Computed values

crystal; symmetry; method; result
MoNbV6; Amm2, no. 38; r2SCAN meta-GGA; "mean Bader basin volume (Nb) 16.8 Å³; mean Bader basin volume (V) 13.1 Å³; mean Bader basin volume (Mo) 19.5 Å³"
Ag2LaMg; P6_3/mmc, no. 194; r2SCAN meta-GGA; "mean Bader basin volume (La) 24.7 Å³; mean Bader basin volume (Mg) 9.9 Å³; mean Bader basin volume (Ag) 30.9 Å³"
Ir5Ti6V; Cmmm, no. 65; r2SCAN meta-GGA; "mean Bader basin volume (Ti) 9.2 Å³; mean Bader basin volume (V) 13.1 Å³; mean Bader basin volume (Ir) 21.7 Å³"
In3Pd4Sr2Zn; P-4m2, no. 115; r2SCAN meta-GGA; "mean Bader basin volume (Sr) 19.8 Å³; mean Bader basin volume (Pd) 25.4 Å³; mean Bader basin volume (Zn) 18.3 Å³; mean Bader basin volume (In) 22.5 Å³"
AlBa2Pd2; R-3m, no. 166; r2SCAN+rVV10; "mean Bader basin volume (Ba) 46.3 Å³; mean Bader basin volume (Pd) 27.5 Å³; mean Bader basin volume (Al) 11.9 Å³"
BrHINp; R3m, no. 160; r2SCAN+rVV10; "mean Bader basin volume (Np) 20.4 Å³; mean Bader basin volume (H) 7.7 Å³; mean Bader basin volume (I) 41.1 Å³; mean Bader basin volume (Br) 34.7 Å³"
Ta4Ti3W2; P-1, no. 2; r2SCAN meta-GGA; "mean Bader basin volume (Ti) 11.5 Å³; mean Bader basin volume (Ta) 18.9 Å³; mean Bader basin volume (W) 21.9 Å³"
AlFeMnRh; P-4m2, no. 115; r2SCAN meta-GGA; "mean Bader basin volume (Mn) 10.9 Å³; mean Bader basin volume (Fe) 13.9 Å³; mean Bader basin volume (Rh) 21.2 Å³; mean Bader basin volume (Al) 6.7 Å³"
Rb3Y(BO3)2; P-3m1; r2SCAN meta-GGA; "mean Bader basin volume (Rb) 25.1 Å³; mean Bader basin volume (Y) 12.5 Å³; mean Bader basin volume (B) 1.7 Å³; mean Bader basin volume (O) 16.8 Å³"
AuI4KO12; C2, no. 5; r2SCAN meta-GGA; "mean Bader basin volume (K) 20.3 Å³; mean Bader basin volume (Au) 18.8 Å³; mean Bader basin volume (I) 16.7 Å³; mean Bader basin volume (O) 15.6 Å³"
MnScSn2Te5; Cmc2_1, no. 36; r2SCAN+rVV10; "mean Bader basin volume (Mn) 15.1 Å³; mean Bader basin volume (Sc) 11.9 Å³; mean Bader basin volume (Sn) 27.7 Å³; mean Bader basin volume (Te) 39.7 Å³"
Ba2Zn4In3Al; P-4m2; r2SCAN meta-GGA; "mean Bader basin volume (Ba) 27.6 Å³; mean Bader basin volume (Zn) 21.9 Å³; mean Bader basin volume (In) 27.7 Å³; mean Bader basin volume (Al) 21.5 Å³"
AsInSi; Imm2, no. 44; r2SCAN+rVV10; "mean Bader basin volume (In) 23.6 Å³; mean Bader basin volume (Si) 21.0 Å³; mean Bader basin volume (As) 30.6 Å³"
As2La2Rh5; P4/mmm, no. 123; r2SCAN meta-GGA; "mean Bader basin volume (La) 19.3 Å³; mean Bader basin volume (Rh) 18.5 Å³; mean Bader basin volume (As) 17.0 Å³"
Al2B3HO8; Pnma, no. 62; r2SCAN meta-GGA; "mean Bader basin volume (Al) 3.4 Å³; mean Bader basin volume (H) 2.0 Å³; mean Bader basin volume (B) 1.7 Å³; mean Bader basin volume (O) 17.1 Å³"
Cu5Y; F-43m, no. 216; r2SCAN meta-GGA; "mean Bader basin volume (Y) 14.0 Å³; mean Bader basin volume (Cu) 14.2 Å³"
LaIr2Si4; Pnma; r2SCAN meta-GGA; "mean Bader basin volume (La) 18.5 Å³; mean Bader basin volume (Ir) 22.1 Å³; mean Bader basin volume (Si) 13.3 Å³"
Bi2O2S; P-3m1, no. 164; r2SCAN meta-GGA; "mean Bader basin volume (Bi) 19.1 Å³; mean Bader basin volume (O) 14.0 Å³; mean Bader basin volume (S) 26.1 Å³"
Ca4DyO(BO3)3; Cm; r2SCAN meta-GGA; "mean Bader basin volume (Ca) 11.8 Å³; mean Bader basin volume (Dy) 13.8 Å³; mean Bader basin volume (B) 1.6 Å³; mean Bader basin volume (O) 15.7 Å³"
Fe2O4Y; C2/m, no. 12; r2SCAN+U; "mean Bader basin volume (Y) 12.3 Å³; mean Bader basin volume (Fe) 9.8 Å³; mean Bader basin volume (O) 14.1 Å³"
CdNp3O12Rb4; Im-3m, no. 229; r2SCAN+U; "mean Bader basin volume (Rb) 22.1 Å³; mean Bader basin volume (Cd) 15.1 Å³; mean Bader basin volume (Np) 13.9 Å³; mean Bader basin volume (O) 14.3 Å³"
AgCl5Cs6; C2/m, no. 12; r2SCAN+rVV10; "mean Bader basin volume (Cs) 40.7 Å³; mean Bader basin volume (Ag) 51.8 Å³; mean Bader basin volume (Cl) 40.3 Å³"
IrNi2; Immm, no. 71; r2SCAN meta-GGA; "mean Bader basin volume (Ni) 10.1 Å³; mean Bader basin volume (Ir) 15.8 Å³"
CuPdSr3; P2_1/m, no. 11; r2SCAN meta-GGA; "mean Bader basin volume (Sr) 27.4 Å³; mean Bader basin volume (Pd) 44.3 Å³; mean Bader basin volume (Cu) 40.3 Å³"